First-principles data

Ag2 Se1 Sr1 Te1 (P3m1), neutral tellurium antisite on the selenium site, 30-atom cell, from the pure elements | GGA-PBEsol | defect formation enthalpy ΔHf 0.38 eV
zinc diarsenide (I4_122), neutral hydrogen at an interstitial site, 24-atom cell, Zn-rich | PET-MAD-S 1.6 (machine-learned potential) | defect formation enthalpy ΔHf 0.84 eV
Mg3Hf2TiN6 (C2/m), neutral Mg-on-Hf antisite, 36-atom cell, from the pure elements | r²SCAN (remark: doubtful) | defect formation enthalpy ΔHf 5.13 eV
C1 Si7 (P-4m2), neutral vacancy on the carbon sublattice, 32-atom cell, C-rich | r²SCAN | defect formation enthalpy ΔHf 0.99 eV
Ti2N (P-3m1), neutral Ti vacancy, 27-atom cell, N-rich | GGA-PBEsol | defect formation enthalpy ΔHf 1.75 eV
Al1 Ga4 In1 Sb6 (Cm), neutral vacancy on the antimony sublattice (site 4 of 4), 36-atom cell, from the pure elements | PET-OMat-S (machine-learned potential) | defect formation enthalpy ΔHf 2.41 eV
Ti3InN2 (P63/mmc), neutral H interstitial, 48-atom cell, from the pure elements | HSE (remark: doubtful: it includes the strain energy of another functional's geometry) | defect formation enthalpy ΔHf 0.52 eV
Ag15 Pt1 (P-6m2), neutral silver self-interstitial, 32-atom cell, Ag-rich | r2SCAN+SOC | defect formation enthalpy ΔHf 3.50 eV
Ga8 Sr3 (P-1), neutral vacancy on the strontium sublattice (14-fold site), 44-atom cell, Ga-rich | GGA-PBEsol | defect formation enthalpy ΔHf 1.33 eV
Y2Sc2GaN5 (R-3m), neutral Sc interstitial, 30-atom cell, from the pure elements | HSE (remark: doubtful: it includes the strain energy of another functional's geometry) | defect formation enthalpy ΔHf 1.51 eV
Hf1 O8 Ti2 W1 (C2), neutral hafnium self-interstitial, 36-atom cell, from the pure elements | GGA-PBEsol (remark: doubtful) | defect formation enthalpy ΔHf -0.27 eV
Mo6BiSe8 (R-3), neutral Se vacancy (3-fold site), 30-atom cell, from the pure elements | HSE (remark: doubtful: it includes the strain energy of another functional's geometry) | defect formation enthalpy ΔHf 2.74 eV